r2SCAN predicts that BiNa2O6Sb (Pnn2, orthorhombic) has a mean atomic volume of 13.1 Å3/atom. r2SCAN gives O12Pt2W3 (Cmm2, orthorhombic) a largest atomic magnetic moment of 0.96 μ_B, a volume magnetization μ0M of 0.00 T and an energy change from FM to the most stable non-FM ordering of -12 meV per magnetic atom.